Calculated properties

[DFT (PBE)] CoNiSi4 [Pmmn], Zn_Co center, 1 in 4: density of states within about 0.4 eV of the Fermi level = 0.264 states/eV per atom